Simulation summary

## monoclinic HfO₂, defect pair of tungsten on the hafnium site and carbon on the oxygen site (W_Hf–C_O)
hybrid DFT (HSE06) results
remark: C_O–W_Hf(+5) has rearranged away from the named sites; C_O–W_Hf can rearrange into a lower defect
metastable (6+/5+) thermodynamic transition level above the valence band edge: 1.28 eV
metastable (6+/5+) thermodynamic transition level below the conduction band edge: 4.40 eV

## monoclinic ZrO2 (P21/c), C on O's site next to Y on Zr's site
DFT (r2SCAN) results
metastable (4+/3+) thermodynamic transition level above the valence band edge: 1.12 eV
metastable (2+/+) thermodynamic transition level above the valence band edge: 2.55 eV
metastable (+/0) thermodynamic transition level above the valence band edge: 2.30 eV
metastable (−/2−) thermodynamic transition level above the valence band edge: 2.53 eV
metastable (2−/3−) thermodynamic transition level above the valence band edge: 2.63 eV